Calculations on the Ru(acac)2(CO)2* → Ru(acac)2(CO)* + CO* step on ruthenium (10-15) bearing 8.9 adsorbed H atoms per nm² (1.69 nm² cell, acac: acetylacetonate) with rev-vdW-DF2 yield a transition-state Ru–C bond length for the bond being broken of 2.67 Å, a rigid-slab imaginary frequency at the first-order saddle point, given as a positive number of 46 cm⁻¹, a net atomic Bader charges summed over the adsorbate in the transition state of -0.67 e and a zero-point energy contribution to the forward activation barrier of -0.01 eV.

Calculations on the reaction Ru(tmm)(CO)3* → Ru(tmm)(CO)2* + CO* on Al-terminated RuAl(100) precovered with 16.1 H per nm² (1.61 nm² cell, tmm: trimethylenemethane) with rev-vdW-DF2 yield a transition-state Ru–C bond length for the bond being broken of 2.66 Å, a rigid-slab imaginary frequency at the first-order saddle point, given as a positive number of 55 cm⁻¹, a net atomic Bader charges summed over the adsorbate in the transition state of -2.98 e and a zero-point energy contribution to the forward activation barrier of -0.10 eV.